Computed values

With r²SCAN, we obtain for BaNb2O3(AsO4)2 (R-3m) a mean atomic volume of 15.6 Å³ per atom. With r²SCAN, we obtain for Mn₂VGa (P4/mmm) a bulk modulus of 104 GPa. With r2SCAN+rVV10, we obtain for ordered Ga₀.₅Al₀.₅Sb (R3m) a crystallographic density Dx of 4.90 g/cm³, an E_compound − E_competing phases of 3 meV per atom and a crystal binding energy relative to isolated atoms of 3.31 eV/atom. Calculations on Re2Be (I4/mcm) with r²SCAN yield a mean atomic volume of 12.0 Å³ per atom. Calculations on Fe₈Ir (I4/mmm) (double counting: fixed, kelvin: 600) with r2SCAN+DMFT at 600 K with a fixed double counting yield a magnetic-ion PDOS normalized to the total DOS at the poorer DMFT gap edge (0 when the gap is absent or determined by a wide band) of 0.00 %. Calculations on V5B6 (Cmmm) with r2SCAN, at 300 K with vibrations yield a mean atomic volume at T = 300 K (r²SCAN, lattice vibrations included) of 8.72 Å³ per atom. With r²SCAN, we obtain for BaSrCaMoO6 (F-43m) a net spin moment of 0.00 Bohr magnetons per atom. With PBEsol against the same mixture relaxed again, we obtain for Heusler Ni₂TiIn (compare: mixture) a PBEsol decomposition energy ΔE_decomp (compound minus competing-phase mixture) of 21 meV per atom. Calculations on Ca₂Al₂Sn₂O₉ (Pbcn) with r2SCAN+rVV10 yield a bulk modulus of 136 GPa. Calculations on NiV2O6 (P-1) with r2SCAN+U (remark: without LO-TO splitting) yield a top zone-centre optical mode of 1004 cm^-1. With r²SCAN, we obtain for ScTi₂Ga₄ (I4/mmm) a largest local moment of 0.66 μ_B, a saturation magnetization of 0.00 T, a Fermi-level spin polarization magnitude of 0.00 % and an energy change from FM to the most stable non-FM ordering of -11 meV per magnetic atom. With r²SCAN, we obtain for MnGa₂ (P4/mmm) a largest local moment of 3.45 μ_B, a saturation magnetization of 0.00 T, a Fermi-level spin polarization magnitude of 0.00 % and an energy change from FM to the most stable non-FM ordering of -6 meV per magnetic atom. Calculations on a (100)-oriented Mn₂Pd₃ surface (Cmmm) with r²SCAN yield a work function φ of 4.16 eV. With a fit to the RPA's screening (on r2SCAN's bands), we obtain for LiCaPaF₈ (I4̄) a screening parameter of 1.41 Å⁻¹. Calculations on BiPd3O6 (Cmmm) with r²SCAN yield an E_f of -0.71 eV/atom. With r²SCAN, we obtain for Rh₃In₂Sn₂ (R3̄m) a mean atomic volume of 18.4 Å³ per atom.